First-principles data

At the LAK on r2SCAN geometries level, an O atom (bonded to 1 In and 3 Zn; 2.83 Å from the defect) at interstitial H (charge -1; as a hydroxyl; nearest metals Zn at 2.3 Å, Zn at 2.5 Å, In at 2.8 Å, In at 2.8 Å and Zn at 2.9 Å) in amorphous In-Ga-Zn-O (In:Ga:Zn = 3:1:2) (remark: such values missed their lab check; a learned potential made the glass; it may ionize in a larger cell; metals trap two of the electrons, and in HSE06 such forms are almost never as stable as charge +1) shows a ¹⁷O C_Q of 1.72 MHz.
According to a collision-limit estimate on CCSD(T)//PBE0-D3(BJ), the gas-phase reaction MoFCl4 → MoCl4 + F (remark: not checked against measurements) has an upper-bound log10 k(p→∞) at 200 °C, with k in s⁻¹ of -18.0, an upper-bound log10 k(p→∞) at 300 °C, with k in s⁻¹ of -12.0 and an upper-bound log10 k(p→∞) at 400 °C, with k in s⁻¹ of -7.8.